Computed values

When Ru4GeSi [P-6m2] (at 6 GPa) is calculated with MACE-MPA-0 (machine-learned potential), the cell volume per atom is 13 A^3/atom.

When ordered Zr<sub>0.5</sub>Ti<sub>0.5</sub>N [R-3m] is calculated with PBE, the cell volume per atom is 11 A^3/atom.

We ran HSEsol on Ba<sub>3</sub>Ti<sub>2</sub>SnO<sub>9</sub> [Cm] and found that its computed band gap E<sub>g</sub> is 4.0 eV.

We ran PBEsol on manganese titanate-I and found that its computed band gap E<sub>g</sub> is 1.1 eV.

When ordered In<sub>0.75</sub>Ga<sub>0.25</sub>Te [I422] ((001) in-plane biaxial strain of +1.5%) is calculated with PBE, the (001) out-of-plane strain is -0.657 %.

We ran r2SCAN+SOC on a freestanding sheet of ordered Hf<sub>0.5</sub>Zr<sub>0.5</sub>Se<sub>5</sub> and found that its electron affinity χ is 5.1 eV.

When YInN<sub>2</sub> [P3m1] is calculated with PBEsol (remark: doubtful), the m<sub>e</sub>* is 0.18 m₀.

When HgBe<sub>3</sub>S<sub>2</sub>Se<sub>2</sub> [P3m1] is calculated with PBEsol, the elastic constant C<sub>13</sub> is 41.90 GPa, the elastic constant C<sub>33</sub> is 182.9 GPa, the elastic constant C<sub>44</sub> is 35.05 GPa, the Poisson's ratio (Voigt–Reuss–Hill average) is 0.273, the polycrystalline longitudinal sound velocity is 4.971 km/s and the v<sub>t</sub> (polycrystal) is 2.777 km/s.